Within HSE06+D3, silicon chloride trifluoride [Cmc2₁, No. 36] (under 4 GPa) is found to have a theoretical electronic band gap of 8.19 eV.
Within LDA, plumbous oxide [Fm3̄m, No. 225] is found to have a polycrystalline shear modulus in the Voigt-Reuss-Hill approximation of 37.77 GPa, a polycrystalline Young's modulus (Hill) of 101.5 GPa, a C11 of 196.0 GPa, a C12 of 63.96 GPa, a C44 of 25.52 GPa and a ν (Hill average) of 0.343.
Within LAK, γ-Si3N4 [Fd-3m] (+1.6% uniaxial strain along [110]) is found to have a theoretical electronic band gap of 4.17 eV. In experiments on unstrained Si3N4 (c (cubic), Fd-3m), the band gap is 4.8 eV.
Hf₅Zn₃ intermetallic [P4/mmm, No. 123] (biaxial ε_∥ = -3%, (001) plane) was studied in r²SCAN (remark: doubtful: the k-mesh, or the interpolation on it, may be too coarse), where its density of states within about 0.2 eV of the Fermi energy equals 0.570 states/eV per atom.
MoRu₄Al₃ intermetallic [P4/mmm, No. 123] was studied in OFR2, where its density of states within about 0.2 eV of the Fermi energy equals 0.399 states/eV per atom.
Within DD-RSH-CAM, Ga2Al2NP3 [Cm] (+1% biaxial strain in the (100) plane) is found to have a theoretical electronic band gap of 1.24 eV.
Zr₃W₂ intermetallic [I4/mmm, No. 139] was studied in r²SCAN, where its V/N equals 19.8 Å^3/atom.
Within RS-DDH, LuScCu₂O₂Se₂ [P4mm, No. 99] (-1.5% [110] uniaxial strain) is found to have a theoretical electronic band gap of 2.08 eV.
Mo4IrCoSi2 [P-4m2] was studied in r²SCAN, where its enthalpy of formation equals -0.08 eV atom⁻¹.
Within HLE16, the cesium thallium chloride Cs₂TlCl₅ [I4mm, No. 107] (+0.75% [110] uniaxial strain) is found to have a directionally averaged hole effective mass (harmonic mean) of 3.563 m₀.
Within MACE-MPA-0 (machine-learned potential), IrNi₄Ag intermetallic [P3m1, No. 156] is found to have an enthalpy of formation of 0.18 eV atom⁻¹.
Within HSE06, Cs₂AlH₄F [P4/mmm, No. 123] is found to have an a of 6.408 Å, a unit-cell edge length c of 3.948 Å, a volumetric mass density of 3.236 g/cm3 and a mean nearest-neighbor separation of 2.091 Å.
the magnesium zinc telluride Mg₂Zn₃Te₅ [Imm2, No. 44] was studied in HSE06, where its volumetric mass density equals 4.762 g/cm3, its mean nearest-neighbor separation equals 2.687 Å, its a equals 4.421 Å, its length of lattice vector b equals 22.25 Å, its unit-cell edge length c equals 6.259 Å and its ⟨d⟩ from the Te site to its 4 NNs equals 2.716 Å.
Within mTASK, Sr₂TaNbN₂O₄ [P4cc, No. 103] (under 5 GPa) is found to have an electron band mass of 0.58 m₀.
Within r²SCAN+D3(BJ), the silver tin chloride Ag₂SnCl₆ [R3̄, No. 148] is found to have an electron band mass of 0.63 m₀.
Within r²SCAN+rVV10, the magnesium manganese chloride MgMnCl₄ [P2/m, No. 10] is found to have an enthalpy of formation of -1.94 eV atom⁻¹.